TaMoPtNi in Pmmm | LDA | volume: 14 Å³ per atom
GeSiC in P3m1 | GFN1-xTB (tight binding) | density of states within about 0.2 eV of the Fermi level: 0.178 states/eV per atom
Cs₂BiOF₅ in I4mm | PBEsol | formation energy: -2.2 eV per atom
HfVSn in I4/mmm | vdW-DF3-opt2 | density of states within about 0.4 eV of the Fermi level: 0.713 states/eV per atom
CaLa2InN in P4/mmm | HISS | calculated band gap: 0.0 eV
WNbCu₃Al₃ in P4mm | PBEsol (remark: without LO-TO splitting) | highest zone-center phonon frequency: 361 cm⁻¹
Ru₂CO in I4₁/amd | r2SCAN | formation energy: 0.2 eV per atom
Y3Ru2In in P4/mmm, -2% biaxial strain in the (110) plane | SevenNet-l3i5 (machine-learned potential) (remark: without LO-TO splitting) | highest zone-center phonon frequency: 187 cm⁻¹
SrYAg₂ in P4/mmm | TPSS | mean Fermi velocity: 4.402 10⁵ m/s
Rh₂CuNi₃ in Cmmm | r2SCAN+rVV10 | density of states within about 0.2 eV of the Fermi level: 1.083 states/eV per atom | spin polarisation near the Fermi level: -53.58 % | largest spin moment on one atom: 0.892 μB
Sc₃Cu₂Zn₃ in P6̄2m, at the lattice parameters of Sc₃Pd₂Zn₃ | rev-vdW-DF2 | density of states within about 0.2 eV of the Fermi level: 0.915 states/eV per atom
MgTl₂SiTe₄ in I4̄2m, under uniaxial strain of -1.5% in the [100] direction | HSE06 | calculated band gap: 1.1 eV